Calculations on a Zn atom (bonded to 4 O; 2.65 Å from the defect) at interstitial H (charge -1; as a hydroxyl; nearest metals Zn at 2.4 Å, Zn at 2.4 Å, Zn at 2.6 Å, Zn at 2.7 Å and Zn at 3.2 Å) in amorphous Ga-Zn oxide (Ga:Zn = 1:1) with r²SCAN (remark: such values missed their lab check; a learned potential made the glass; metals trap two of the electrons; includes a lasting rearrangement of the glass) yield a quadrupole coupling C_Q of ⁶⁷Zn of 20.4 MHz and a field-gradient asymmetry η of 0.05.
With HSE06 on r²SCAN geometries, we obtain for a Zn atom (bonded to 4 O; 3.72 Å from the defect) (the lower in coupling of 2 such) at interstitial H (charge -1; as a hydroxyl; nearest metals Ga at 2.3 Å, Ga at 2.5 Å, Ga at 2.5 Å, Zn at 3.0 Å and Zn at 3.5 Å) in amorphous Ga-Zn oxide (Ga:Zn = 1:2) (remark: such values missed their lab check; a learned potential made the glass; metals trap two of the electrons, and in HSE06 such forms are almost never as stable as charge +1) a quadrupole coupling C_Q of ⁶⁷Zn of -11.0 MHz.
With HSE06 on r²SCAN geometries, we obtain for a Zn atom (bonded to 4 O at 1.93 to 2.16 Å) (the higher in coupling of 2 such) in amorphous In-Ga-Zn-O (In:Ga:Zn = 2:1:3) (non-defective cell, melt-quench realization 6) (remark: such values missed their lab check; a learned potential made the glass) a quadrupole coupling C_Q of ⁶⁷Zn of 22.3 MHz.
Calculations on a Zn atom (bonded to 4 O; 2.50 Å from the defect) at interstitial H (charge +1; as a hydroxyl; nearest metals In at 2.5 Å, Zn at 2.5 Å, Zn at 2.6 Å, Zn at 2.8 Å and Zn at 2.8 Å) in amorphous In-Zn-O with In:Zn = 1:5 with HSE06 on r²SCAN geometries (remark: such values missed their lab check; a learned potential made the glass; includes a lasting rearrangement of the glass; the sign means little, as η is near 1) yield a quadrupole coupling C_Q of ⁶⁷Zn of -25.8 MHz.
With LAK on r²SCAN geometries, we obtain for a Zn atom (bonded to 4 O; 3.69 Å from the defect) at an O vacancy (charge 0; the missing O was bonded to 1 Ga and 3 Zn; nearest metals Ga at 1.4 Å, Zn at 1.7 Å, Zn at 2.0 Å, Zn at 2.3 Å and Zn at 3.4 Å) in amorphous Ga-Zn-O with Ga:Zn = 1:5 (remark: such values missed their lab check; a learned potential made the glass) a quadrupole coupling C_Q of ⁶⁷Zn of 22.1 MHz.
Calculations on a Zn atom (bonded to 4 O; 3.53 Å from the defect) at two interstitial H from a split H2 (charge 0; as one H on metal and a hydroxyl; the metals nearest to either H are Zn at 1.6 Å, Zn at 1.7 Å, Zn at 2.5 Å, Zn at 2.5 Å and In at 2.7 Å) in amorphous In-Zn-O with In:Zn = 1:3 with LAK on r²SCAN geometries (remark: such values missed their lab check; a learned potential made the glass; includes a lasting rearrangement of the glass) yield a quadrupole coupling C_Q of ⁶⁷Zn of -19.1 MHz.